With DFT-PBEsol, we obtain for TaNbAs2Se2 (C2/c) (remark: doubtful: the cell and its end members may not have kept one structure) an E_mix (ref. TaAsSe and NbAsSe, both Immm) of -1.751 meV atom⁻¹.